Simulation summary

Calculations on rhombohedral Bi2CdSe4 (space group R-3m) with r2SCAN+rVV10 yield a shear modulus of 20.3 GPa and a Young's modulus of 51.8 GPa. With DFT-r2SCAN, we obtain for orthorhombic EuTa2S6 (space group Pbcn) a net moment of 0.78 μB per atom. With a fit to the RPA's screening (on r2SCAN's bands), we obtain for trigonal LaMoN3 (space group P31c) an inverse range of the screening of 1.41 Å⁻¹. With DFT-r2SCAN, we obtain for ZrMo2N4 (space group C2/c) an energy of formation of -0.91 eV per atom. Calculations on the (31-1) surface of InGaS3 (space group Cc) with r2SCAN+rVV10 yield a surface energy of 0.58 J/m². With DFT-r2SCAN, we obtain for rhombohedral InCrO3(0001) surface (space group R3c) (remark: may be polar) a surface energy of 1.69 J/m². Calculations on monoclinic GaNbSbO5 (space group C2) with r2SCAN+rVV10 yield a density of 6.13 g/cm³, an energy above competing phases of 49 meV/atom, a cohesive energy of 5.59 eV/atom and a states at Fermi level of 0.02 per eV per atom. Calculations on K2Co2Si2O7(O2) (space group P-1) with DFT-r2SCAN yield a volume of 15.2 Å³ per atom. In experiments on B3O3F3 (phase not stated), the formation enthalpy is -2454 kJ/mol (298.15 K, solution calorimetry). With r2SCAN+rVV10, we obtain for BOF (space group Cc) an energy of formation of -2.76 eV per atom. Calculations on trigonal Ta2O2N (space group P3) with DFT-r2SCAN yield a density of 11.80 g/cm³, an energy above competing phases of 109 meV/atom, a cohesive energy of 7.46 eV/atom and a states at Fermi level of 0.13 per eV per atom. Calculations on BiCu3O4 (space group Ibam) with r2SCAN+rVV10 yield a density of 7.17 g/cm³, an energy above competing phases of 176 meV/atom and a cohesive energy of 4.05 eV/atom. Calculations on La3MoAs5 (space group P63/mcm) with r2SCAN+rVV10 yield a largest atomic moment of 1.07 μB, a magnetisation of 0.08 T, a size of the spin polarisation at Fermi level of 46 % and a lead of parallel spins over the best other order of 11 meV per magnetic atom. With r2SCAN+rVV10, we obtain for monoclinic Ge3As6S (space group C2/m) a density of 4.65 g/cm³, an energy above competing phases of 16 meV/atom and a cohesive energy of 3.46 eV/atom. With r2SCAN+rVV10, we obtain for the (011) surface of Fe2Ge (space group Pbcm) a work function of 4.63 eV. With DFT-r2SCAN, we obtain for tetragonal SrZnO (space group P4/nmm) an energy of formation of -1.95 eV per atom. Calculations on orthorhombic Co5SiP2 (space group Amm2) with r2SCAN+rVV10 yield a volume of 11.8 Å³ per atom. With r2SCAN+rVV10, we obtain for rhombohedral Bi2NiTcO6 (space group R3) a bulk modulus of 132 GPa. Calculations on tetragonal BaScInTe4 (space group I-4) with DD-r2SCANH with spin-orbit coupling yield a computed band gap of 1.98 eV. Calculations on BAsF6 (space group P-1) with r2SCAN+rVV10 yield a computed band gap of 6.27 eV. With r2SCAN+rVV10, we obtain for monoclinic CeScCdH7 (space group C2/m) (remark: the magnetic order is undecided) a net moment of 0.08 μB per atom. With DFT-r2SCAN, we obtain for La2Th2Pu (space group R-3m) a bulk modulus of 31 GPa. Calculations on monoclinic ZnBe3Mo4N8 (space group Pm) with DFT-PBEsol yield a density of 6.70 g/cm³ and an energy above competing phases of 34 meV/atom. Calculations on AuSbO (space group Imma) with r2SCAN+rVV10 yield a density of 8.65 g/cm³, an energy above competing phases of 297 meV/atom, a cohesive energy of 3.67 eV/atom and a states at Fermi level of 0.17 per eV per atom. With DFT-r2SCAN, we obtain for orthorhombic Ta3C (space group Immm) a computed band gap of 0.00 eV.